{"compound": "amorphous Si3N4 surface with 4.3 NH2 nm⁻² and 4.3 NH nm⁻²", "system": "Mo(CO)6 adsorbed on a full inhibitor layer of butylamine (bound by BuNH2 → C4H11N*; 1.7 per nm²), simulation cell cross-section 1.16 nm²", "method": "transition-state theory on r2SCAN+rVV10", "remark": "not checked against measurements; one patch of a glass that a learned potential made; the slab has a lower form; with estimated vibrations", "activation energy for molecular desorption from the Arrhenius equation at 250 °C [eV]": 0.47, "log₁₀ of the Arrhenius prefactor for desorption of the intact molecule, in s⁻¹, at 250 °C": 16.4, "lg(k_des/s⁻¹), molecular desorption, T = 150 °C": 10.8, "lg(k_des/s⁻¹), molecular desorption, T = 250 °C": 11.9, "lg(k_des/s⁻¹), molecular desorption, T = 350 °C": 12.6}
{"compound": "OH-terminated amorphous SiO2 (4.1 OH nm⁻²)", "system": "tetrakis(dimethylamido)zirconium adsorbed on a full inhibitor layer of (dimethylamino)trimethylsilane (bound by SiMe3(NMe2) + H* → SiC3H9* + C2H7N; 2.8 per nm²), less one molecule per cell,, simulation cell cross-section 1.45 nm²", "method": "transition-state theory on HSE06-D3(BJ)//r2SCAN+rVV10", "remark": "not checked against measurements; one patch of a glass that a learned potential made; the slab has a lower form; with estimated vibrations", "activation energy for molecular desorption from the Arrhenius equation at 250 °C [eV]": 0.73, "lg(k_des/s⁻¹), molecular desorption, T = 150 °C": 10.2, "lg(k_des/s⁻¹), molecular desorption, T = 250 °C": 11.9, "lg(k_des/s⁻¹), molecular desorption, T = 350 °C": 13.1}
{"compound": "bare Ru(0001)", "system": "trimethylamine adsorbed, 1.01 nm² cell", "method": "transition-state theory on r2SCAN+rVV10", "activation energy for molecular desorption from the Arrhenius equation at 250 °C [eV]": 1.45, "log₁₀ of the Arrhenius prefactor for desorption of the intact molecule, in s⁻¹, at 250 °C": 17.0, "lg(k_des/s⁻¹), molecular desorption, T = 150 °C": -0.3, "lg(k_des/s⁻¹), molecular desorption, T = 250 °C": 3.0, "lg(k_des/s⁻¹), molecular desorption, T = 350 °C": 5.3, "lg(k_des/s⁻¹), molecular desorption, T = 450 °C": 6.8}
{"compound": "OH-terminated amorphous Al2O3 (7.2 OH nm⁻²)", "system": "bis(ethylcyclopentadienyl)ruthenium adsorbed on a full inhibitor layer of acetic acid (bound by AcOH + OH* → C2H3O2* + H2O; 5.4 per nm²), less one molecule per cell,, simulation cell cross-section 1.11 nm²", "method": "transition-state theory on r2SCAN+rVV10", "remark": "not checked against measurements; one patch of a glass that a learned potential made; the reference layer relaxed to a lower form; the slab has a lower form; with estimated vibrations", "activation energy for molecular desorption from the Arrhenius equation at 250 °C [eV]": 0.74, "log₁₀ of the Arrhenius prefactor for desorption of the intact molecule, in s⁻¹, at 250 °C": 18.2, "lg(k_des/s⁻¹), molecular desorption, T = 150 °C": 9.4, "lg(k_des/s⁻¹), molecular desorption, T = 250 °C": 11.1, "lg(k_des/s⁻¹), molecular desorption, T = 350 °C": 12.2}
{"compound": "amorphous HfO2 with 6.7 OH per nm²", "system": "(cyclopentadienyl)tris(dimethylamido)hafnium adsorbed on a full inhibitor layer of butanethiol (bound by BuSH + OH* → C4H9S* + H2O; 3.3 per nm²), 1.19 nm² cell", "method": "transition-state theory on ωB97M-V//r2SCAN+rVV10", "remark": "not checked against measurements; one patch of a glass that a learned potential made; with estimated vibrations", "activation energy for molecular desorption from the Arrhenius equation at 250 °C [eV]": 0.89, "lg(k_des/s⁻¹), molecular desorption, T = 150 °C": 8.4, "lg(k_des/s⁻¹), molecular desorption, T = 250 °C": 10.5, "lg(k_des/s⁻¹), molecular desorption, T = 350 °C": 11.9}
{"compound": "clean Mo(110) surface", "system": "phenol adsorbed, simulation cell cross-section 1.12 nm²", "method": "transition-state theory on r2SCAN+rVV10", "activation energy for molecular desorption from the Arrhenius equation at 250 °C [eV]": 3.03, "log₁₀ of the Arrhenius prefactor for desorption of the intact molecule, in s⁻¹, at 250 °C": 18.7, "lg(k_des/s⁻¹), molecular desorption, T = 150 °C": -17.4, "lg(k_des/s⁻¹), molecular desorption, T = 250 °C": -10.5, "lg(k_des/s⁻¹), molecular desorption, T = 350 °C": -5.8, "lg(k_des/s⁻¹), molecular desorption, T = 450 °C": -2.5}
{"compound": "clean Cu(111) surface", "system": "tetrakis(tert-butoxo)hafnium adsorbed on a full inhibitor layer of ethanol (bound by EtOH → C2H5O* + ½ H2; 4.7 per nm²), simulation cell cross-section 1.48 nm²", "method": "transition-state theory on optB88-vdW//r2SCAN+rVV10", "remark": "not checked against measurements; the inhibitors move aside, over an unknown barrier; with estimated vibrations", "activation energy for molecular desorption from the Arrhenius equation at 250 °C [eV]": 1.13, "lg(k_des/s⁻¹), molecular desorption, T = 150 °C": 7.4, "lg(k_des/s⁻¹), molecular desorption, T = 250 °C": 10.0, "lg(k_des/s⁻¹), molecular desorption, T = 350 °C": 11.7}
{"compound": "TiN (100), bare", "system": "MoCl5 adsorbed on a full inhibitor layer of benzotriazole (bound by benzotriazole → C6H4N3* + ½ H2; 5.0 per nm²), simulation cell cross-section 1.78 nm²", "method": "transition-state theory on rev-vdW-DF2//r2SCAN+rVV10", "remark": "not checked against measurements; its electronic state is in doubt; the adsorbed precursor is ionized, so this holds only at about one per cell; with estimated vibrations", "activation energy for molecular desorption from the Arrhenius equation at 400 °C [eV]": 0.82, "lg(k_des/s⁻¹), molecular desorption, T = 250 °C": 8.9, "lg(k_des/s⁻¹), molecular desorption, T = 400 °C": 10.7, "lg(k_des/s⁻¹), molecular desorption, T = 550 °C": 11.8}